formula	space group	theory	bulk modulus K [GPa]
Rb2BiSbO4	#5	MACE-MPA-0 (machine-learned potential)	21
Al4NP3	R3m	GFN1-xTB (tight binding)	73
Hf2ZrVN4	#25	PET-MAD-S 1.6 (machine-learned potential)	250
TiNb3W2Al2	#107	DFT-PBEsol	182
Zr3NbCN3	#38	PET-MAD-S 1.6 (machine-learned potential)	221
Sr2GaAuN	P4/mmm	DFT-PBEsol	58
Pb3Si5Ge8	#160	DFT-PBEsol	58
CdSc2S4	#111	PET-OMat-S (machine-learned potential)	27
AgCuCdGeSe2S2	C2	DFT-PBEsol	66
Cs2HgSiSe4	I-42m	PET-OMat-S (machine-learned potential)	17
InSi2	#166	DFT-HSE06	55
Nb2Ru	#139	PET-MAD-S 1.6 (machine-learned potential)	178
Ta3Mo3Sb2	#155	PET-OMat-S (machine-learned potential)	192
MgTiPtZn	#216	DFT-PBEsol	134
KNbSe3	#38	DFT-PBEsol	39
YZr3Co6Al2	#160	DFT-PBEsol	160
BaB2SiSe6	#1	PET-MAD-S 1.6 (machine-learned potential)	39
Sc2MoGa3	#166	DFT-HSE06	118
Ca2GaSbO6	#12	DFT-PBEsol	164
MgLaNiSi2	#119	MACE-MPA-0 (machine-learned potential)	96
TlHSe	#2	rVV10	11
NaAgTiF6	#149	DFT-HSE06	26
Sr2TiNbO6	#87	PET-OMAD-S (machine-learned potential)	171
TiTaCu2	Fm-3m	DFT-PBEsol	178